FPrTe [P4/nmm, no. 129]; SevenNet-l3i5 (machine-learned potential); VRH shear modulus G 31.29 GPa; polycrystalline Young's modulus (Hill) 82.30 GPa; elastic constant C11 119.6 GPa; elastic constant C12 67.55 GPa; elastic constant C13 56.62 GPa; elastic constant C33 84.03 GPa
SnTeTl2 [I-42d, no. 122]; SevenNet-0 (machine-learned potential); VRH shear modulus G 4.22 GPa; polycrystalline Young's modulus (Hill) 12.14 GPa; elastic constant C11 39.10 GPa; elastic constant C12 31.90 GPa; elastic constant C13 31.11 GPa; elastic constant C33 37.41 GPa
TiRu5Al4 [P4/mmm]; PET-MAD-S 1.6 (machine-learned potential); VRH shear modulus G 101.7 GPa; polycrystalline Young's modulus (Hill) 260.4 GPa; elastic constant C11 326.6 GPa; elastic constant C12 134.6 GPa; elastic constant C13 131.4 GPa; elastic constant C33 333.3 GPa
Hg7S5Se2 [R3m, no. 160]; Stillinger-Weber (force field); VRH shear modulus G 22.44 GPa; polycrystalline Young's modulus (Hill) 60.20 GPa; elastic constant C11 96.26 GPa; elastic constant C12 48.66 GPa; elastic constant C13 44.90 GPa; elastic constant C33 99.16 GPa
NPt6Zn2 [Fm-3m, no. 225]; PET-OMat-S (machine-learned potential); VRH shear modulus G 37.31 GPa; polycrystalline Young's modulus (Hill) 105.4 GPa; elastic constant C11 258.6 GPa; elastic constant C12 173.9 GPa; elastic constant C44 34.27 GPa; νH 0.413
AgFPbTe [P4/nmm, no. 129]; PBEsol; VRH shear modulus G 21.80 GPa; polycrystalline Young's modulus (Hill) 58.25 GPa; elastic constant C11 95.56 GPa; elastic constant C12 46.16 GPa; elastic constant C13 48.70 GPa
Cs6SSeTe2 [P3, no. 143]; PET-MAD-S 1.6 (machine-learned potential); VRH shear modulus G 6.81 GPa; polycrystalline Young's modulus (Hill) 17.38 GPa; elastic constant C11 21.78 GPa; elastic constant C12 8.92 GPa; elastic constant C13 9.26 GPa; elastic constant C33 18.10 GPa
As3B3GaSb [Cm, no. 8]; PET-OMat-S (machine-learned potential); VRH shear modulus G 61.37 GPa; polycrystalline Young's modulus (Hill) 150.4 GPa; νH 0.225; empirically predicted hardness HV 9.266 GPa; longitudinal wave velocity of the polycrystalline aggregate 5.669 km/s; S-wave velocity of the polycrystalline material 3.376 km/s
chalcopyrite MgP2Sn; PBEsol; VRH shear modulus G 25.90 GPa; polycrystalline Young's modulus (Hill) 68.03 GPa; elastic constant C11 83.43 GPa; elastic constant C12 48.60 GPa; elastic constant C13 50.64 GPa
CuHf3Ni2 [P4/mmm, no. 123]; SevenNet-l3i5 (machine-learned potential); VRH shear modulus G 31.47 GPa; polycrystalline Young's modulus (Hill) 88.45 GPa; elastic constant C11 196.6 GPa; elastic constant C12 134.8 GPa; elastic constant C13 138.6 GPa; elastic constant C33 185.5 GPa
TeAsBr [P3m1]; PET-OMat-S+D3(BJ) (machine-learned potential); VRH shear modulus G 14.39 GPa; polycrystalline Young's modulus (Hill) 35.31 GPa; elastic constant C11 64.87 GPa; elastic constant C12 15.35 GPa; elastic constant C13 8.67 GPa; elastic constant C33 23.59 GPa
Mg2RuAl [P63/mmc]; MACE-MPA-0 (machine-learned potential); VRH shear modulus G 47.84 GPa; polycrystalline Young's modulus (Hill) 120.8 GPa; elastic constant C11 169.5 GPa; elastic constant C12 78.94 GPa; elastic constant C13 40.70 GPa; elastic constant C33 124.2 GPa
Ga4AlBSb6 [P3m1]; PET-MAD-S 1.6 (machine-learned potential); VRH shear modulus G 33.77 GPa; polycrystalline Young's modulus (Hill) 83.87 GPa; elastic constant C11 101.0 GPa; elastic constant C12 31.82 GPa; elastic constant C13 25.16 GPa; elastic constant C33 121.5 GPa
MoSi2Ti3 [Fmm2, no. 42]; MACE-MPA-0 (machine-learned potential); VRH shear modulus G 93.18 GPa; polycrystalline Young's modulus (Hill) 239.7 GPa; νH 0.286; longitudinal wave velocity of the polycrystalline aggregate 7.553 km/s; S-wave velocity of the polycrystalline material 4.135 km/s; elastic-constant Debye temperature TD 556.4 K
KRbAsOF5 [Imm2]; SevenNet-0+D3(BJ) (machine-learned potential); VRH shear modulus G 8.19 GPa; polycrystalline Young's modulus (Hill) 21.53 GPa; frequency of the highest optical mode at Γ in the computed cell 841.2 1/cm; νH 0.315; longitudinal wave velocity of the polycrystalline aggregate 2.964 km/s; S-wave velocity of the polycrystalline material 1.540 km/s
Hf4O [Pm-3m, no. 221]; MACE-MPA-0 (machine-learned potential); VRH shear modulus G 54.48 GPa; polycrystalline Young's modulus (Hill) 144.9 GPa; elastic constant C11 182.3 GPa; elastic constant C12 121.5 GPa; elastic constant C44 80.45 GPa; νH 0.330
Cd2Hg2SSe2Te [C2, no. 5]; Stillinger-Weber (force field); VRH shear modulus G 23.69 GPa; polycrystalline Young's modulus (Hill) 61.76 GPa; frequency of the highest optical mode at Γ in the computed cell 338.5 1/cm; alloy formation enthalpy from the I-42m parent compounds Cd4SSe2Te and Hg4SSe2Te -0.385 meV/atom; νH 0.304; longitudinal wave velocity of the polycrystalline aggregate 3.497 km/s
Cs4BeSb2 [R-3m]; MACE-MPA-0 (machine-learned potential); VRH shear modulus G 3.73 GPa; polycrystalline Young's modulus (Hill) 10.17 GPa; elastic constant C11 16.57 GPa; elastic constant C12 10.13 GPa; elastic constant C13 7.48 GPa; elastic constant C33 29.68 GPa
BaGa2IrRh [I-4m2, no. 119]; PET-OMat-S (machine-learned potential); VRH shear modulus G 36.77 GPa; polycrystalline Young's modulus (Hill) 89.69 GPa; elastic constant C11 129.3 GPa; elastic constant C12 46.61 GPa; elastic constant C13 27.80 GPa; elastic constant C33 59.58 GPa
In2AgSn2 [P-3m1]; PET-OMAD-S (machine-learned potential); VRH shear modulus G 8.92 GPa; polycrystalline Young's modulus (Hill) 25.12 GPa; elastic constant C11 59.77 GPa; elastic constant C12 44.32 GPa; elastic constant C13 37.69 GPa; elastic constant C33 56.08 GPa
ScInN2 [I41/amd]; PET-MAD-S 1.6+D3(BJ) (machine-learned potential); VRH shear modulus G 123.7 GPa; polycrystalline Young's modulus (Hill) 307.8 GPa; elastic constant C11 342.0 GPa; elastic constant C12 124.4 GPa; elastic constant C13 136.6 GPa; elastic constant C33 324.1 GPa
LiPRhSc [F-43m, no. 216]; PET-MAD-S 1.6 (machine-learned potential); VRH shear modulus G 40.42 GPa; polycrystalline Young's modulus (Hill) 109.7 GPa; elastic constant C11 147.2 GPa; elastic constant C12 118.1 GPa; elastic constant C44 77.79 GPa; νH 0.357
AsBGaN [P-6m2, no. 187]; rev-vdW-DF2; VRH shear modulus G 41.14 GPa; polycrystalline Young's modulus (Hill) 103.0 GPa; elastic constant C11 371.4 GPa; elastic constant C12 128.3 GPa; elastic constant C13 2.66 GPa; elastic constant C33 25.46 GPa
Ge4TiV [F222, no. 22]; PET-OMAD-S (machine-learned potential); VRH shear modulus G 92.17 GPa; polycrystalline Young's modulus (Hill) 222.8 GPa; νH 0.209; longitudinal wave velocity of the polycrystalline aggregate 5.876 km/s; S-wave velocity of the polycrystalline material 3.565 km/s; elastic-constant Debye temperature TD 477.1 K